Simulation summary

ScGaN2 [P4/nmm, tetragonal]
functional: vdW-DF
calculated direct gap Eg,dir: 0.532 eV

Sr2CN2F2 [P-3m1]
functional: r²SCAN
electron effective mass: 0.61 mₑ